4H-SiC, O_C-B_Si associate, 4H, q = 0, Cs symmetry by DFT (r2SCAN) → interatomic distance d_B–C from the defect B, averaged over 3 adjacent C atoms 1.657 Å, interatomic distance d_O–Si from the defect O, averaged over 3 adjacent Si atoms 1.844 Å, net μ_spin 1 μ_B
α-quartz GeO2, Y_Ge-Al_Ge associate, charge -1, spin 1/2, about C1 symmetry, nucleus: Ge with 4 O at 1.71 to 1.75 Å, 3.58 Å from the atom with the most spin by DD-PBE0 on HSE06 geometries → nuclear quadrupole coupling constant C_Q of ⁷³Ge 23.5 MHz, local spin population from Voronoi analysis -0.001 electrons
the reaction MoCp2* → Mo(cyclo[CCHCHCHCH])(Cp)* + H* on Si-terminated tetragonal MoSi2(112) by harmonic transition-state theory on RPBE//rev-vdW-DF2 (remark: an adsorbate's ring lies on the surface, and has nearly left its metal; the barrier may be too low, as DFT didn't follow the whole path) → log10 of the reverse reaction rate per site in s⁻¹ at unit coverages and 300 °C -6.8
Ta2N in P-31m, interstitial Ar, another low site, Ar next to 6 Ta and 8 N, 2.16 Å from the nearest ideal Ta site by DFT (r2SCAN) → lowest of the three local vibrational mode energies of Ar (host atoms fixed) 29 meV, ħω_2 of Ar in the frozen host (ω_1 ≤ ω_2 ≤ ω_3) 29 meV, highest vibrational mode energy ħω of Ar (host atoms fixed) 43 meV